First-principles data

Crystal  Symmetry  Method  Result
Pd2TiSi  No. 63  r²SCAN  ħω_p (intraband, unscreened) 3.45 eV; lowest principal unscreened plasma frequency 2.76 eV; lowest plasmon excitation energy 17.85 eV; solar absorptance αs (opaque) 43 %; luminous transmittance of a 10 nm thick film 19 %; bandwidth of hyperbolic dispersion 0.00 eV
Cu3TeS4  No. 31  r²SCAN  ħω_p (intraband, unscreened) 1.89 eV; lowest principal unscreened plasma frequency 1.60 eV; lowest plasmon excitation energy 8.22 eV; solar absorptance αs (opaque) 58 %; luminous transmittance of a 10 nm thick film 34 %; bandwidth of hyperbolic dispersion 0.00 eV
Rh3PdSn2  No. 26  r²SCAN  ħω_p (intraband, unscreened) 2.88 eV; lowest principal unscreened plasma frequency 2.46 eV; lowest plasmon excitation energy 19.33 eV; −ε1/ε2 at 633 nm 0.20; solar absorptance αs (opaque) 40 %; luminous transmittance of a 10 nm thick film 26 %
Ba4ZnNb3O12  No. 229  r²SCAN  ħω_p (intraband, unscreened) 1.60 eV; lowest plasmon excitation energy 0.76 eV; spectral width of the transmission window above the plasmon 0.47 eV; solar absorptance αs (opaque) 84 %; luminous transmittance of a 10 nm thick film 95 %; average interband ε₂ between 800 and 2500 nm 0.49